DFT results

Within LAK on r2SCAN geometries, an O atom (bonded to 2 In and 1 Zn; 2.68 Å from the defect) at interstitial H (charge -1; as a hydroxyl; nearest metals Zn at 2.4 Å, Zn at 2.5 Å, In at 2.7 Å, In at 2.8 Å and Ga at 3.2 Å) in InGaZnO4 (amorphous, quench rate = 270 K/ps) (remark: such values missed their lab check; a learned potential made the glass; metals trap two of the electrons, and in HSE06 such forms are almost never as stable as charge +1) is found to have a ¹⁷O quadrupole coupling constant (C_Q) of 4.07 MHz.

A Zn atom (neighbours O at 1.87, 1.88 and 2.06 Å; nearest metal In at 2.81 Å; 2.02 Å from the defect) at an O vacancy (charge +1; the missing O was bonded to 3 In and 1 Zn; nearest metals In at 2.0 Å, Zn at 2.0 Å, In at 2.4 Å, In at 2.8 Å and Zn at 3.7 Å) in amorphous In-Ga-Zn-O (In:Ga:Zn = 1:1:2) was studied in HSE06 on r2SCAN geometries (remark: a learned potential made the glass; this form is never the stable one in HSE06), where its s-orbital spin population in the atom's PAW sphere equals 0.022 electrons, its α minus β p-electron population in the atom's PAW sphere equals 0.037 electrons and its d-orbital spin population in the atom's PAW sphere equals 0.014 electrons.

Within DFT-PBEsol, the fcc rhodium (111) junction with a 3-atomic-plane N-terminated rock-salt TiN(111) liner (written from the bottom layer up, lattice-matched with 9:7:9 surface cells, strains up to 1.2%, close-packed rows misoriented by 19° at the lower interface and 19° at the upper, upper lead in the same crystal orientation as the lower) (remark: the same calculation in r2SCAN missed its lab check; an idealized interface) is found to have an adhesion energy per unit area at the upper Rh/TiN interface of 3.08 J/m^2.

Within rev-vdW-DF2//PBE0-D3(BJ), the gas-phase reaction cyclo[CH(SiCl3)CHCHCHCH] → cyclo[C(SiCl2)CHCHCHCH] + HCl (remark: the same calculation in ωB97M-V missed its lab check on main-group barriers; the saddle lies below the separated products) is found to have an enthalpy barrier at 298 K for one step of 256.7 kJ/mol.

the S + Lu system (two neutral atoms in free space) (for the lowest-energy unrestricted determinant found) was studied in scalar-relativistic ωB97M-V (remark: unlike r2SCAN's), where its Nα − Nβ at R = 1.1 Å equals 1.

Within r2SCAN+rVV10//rev-vdW-DF2, the elementary step Mo(C6H6)(CO)2* + * → Mo(CO)2* + C6H6* on Mo(110) (remark: the same calculation in rev-vdW-DF2 missed its lab check; a much lower path may exist; DFT didn't follow the whole path) is found to have an activation barrier relative to the adsorbed reactant of 2.33 eV.

an isolated pair of neutral Mo and Te atoms (lowest electronic state found, relative to the separate atoms) was studied in scalar-relativistic LDA (remark: not checked against measurements), where its energy relative to the separated atoms at R = 1.4 Å equals 48.77 eV, its energy relative to the separated atoms at R = 1.5 Å equals 31.45 eV, its energy relative to the separated atoms at R = 1.6 Å equals 19.00 eV, its energy relative to the separated atoms at R = 1.8 Å equals 5.183 eV, its energy relative to the separated atoms at R = 2 Å equals -0.680 eV and its energy relative to the separated atoms at R = 2.2 Å equals -3.054 eV.

Within DFT-HSE06, V_O–S complex near the a-SiO2/a-InGaZnO4 interface (z = 1.2 Å into amorphous InGaZnO4, with z = 0 at interface 2) (remark: one site in one model; includes a wider rearrangement of the stack; a lower structure may be missing; not checked against measurements) is found to have an Eb(S) at EF = EV of a-InGaZnO4 (vs. free S atom, Eb > 0 means bound) of 0.46 eV and an energy required to remove the S atom to a free atom, with the Fermi level at midgap of amorphous InGaZnO4 of 3.09 eV.

Within r2SCAN-D4//ωB97X-D3(BJ), the product complex for the gas-phase protonolysis reaction Ir(CH2CHCH2)(CO)3 + HCOOH → Ir(HCOO)(CO)3 + CH3CHCH2 (calculated as a singlet) (remark: not checked against measurements) is found to have an enthalpy minus the summed enthalpies of the isolated reactants, all at 298 K of -71.1 kJ/mol.

orthorhombic antipolar ZrO2 (space group No. 61, Pbca) containing cerium on 6.25% of its cation sites (lattice-matched to the polar phase's (001) plane under -2% biaxial strain, own minimum-energy orientation, cation disorder from a single Zr30Ce2O64 SQS) was studied in HSE06 on r2SCAN+rVV10 geometries (remark: not checked against measurements), where its ΔE vs. polar Pca21 film equals -28.5 meV per formula unit.

Mn migration by the vacancy mechanism in TaC [Fm-3m] (on C's site, paired with a vacancy of C) was studied in DFT-r2SCAN, where its net Bader charge of the Mn atom in the transition state equals -0.84 e, its μ(Mn) at the transition state equals 0.0 μ_B, its saddle-point relaxation volume equals 12.0 Å³, its shortest Mn-C interatomic distance at the saddle point equals 1.93 Å and its shortest Mn-Ta interatomic distance at the saddle point equals 2.30 Å.

Within ωB97X-D3(BJ), gaseous SiMe3(OEt)⁺ (doublet, cation of: ethoxytrimethylsilane) is found to have a Hirshfeld charge of the silicon atom of 0.55 e, a lowest net Hirshfeld charge of an individual CH₃ ligand of 0.05 e, a most positive net charge on a single CH3 ligand from Hirshfeld population analysis of 0.30 e, a Hirshfeld group charge q(OEt) of 0.05 e, a Hirshfeld atomic spin population of silicon of 0.12 and a lowest integrated Hirshfeld spin density on a single CH3 ligand of 0.05.

Within HSE06 on r2SCAN geometries, Se on O's site at the I1 stacking fault on (0001) in ZnO [P63mc] (charge 0) (remark: not checked against measurements) is found to have a ΔE_seg (site adjacent to the fault plane, nearest position, negative = segregation favored) of -0.075 eV and a segregation energy at the lowest-energy site near the fault (negative = bound) of -0.072 eV.

Within PBEsol on HSE06 geometries, Al-site C (CAl) in corundum (alumina) (charge +3, spin 1, about C1 symmetry, nucleus: Al with 6 O at 1.83 to 1.99 Å, 1.85 Å from the atom with the most spin) (remark: the sign means little, as η is near 1) is found to have a ²⁷Al CQ of -3.22 MHz.

Within DFT-HSE06, Ta2B (ditantalum boride) [I4/mcm] (r2SCAN-relaxed structure) (remark: the lattice has imaginary phonons at 295 K in one or more functionals) is found to have a specific Sharvin conductance, (001) plane of 0.823 ×10¹⁵ S/m², a specific Sharvin conductance, (100) plane of 0.445 ×10¹⁵ S/m², a specific Sharvin conductance, (110) plane of 0.425 ×10¹⁵ S/m², a specific Sharvin conductance, (101) plane of 0.727 ×10¹⁵ S/m² and a specific Sharvin conductance, (111) plane of 0.660 ×10¹⁵ S/m².

Within r2SCAN+rVV10//rev-vdW-DF2, Al(C2H5)F* dissociation into AlF* and C2H5* on the Al/Ir-terminated IrAl(110) surface (remark: the same calculation in rev-vdW-DF2 missed its lab check) is found to have an activation barrier relative to the adsorbed reactant of 0.72 eV.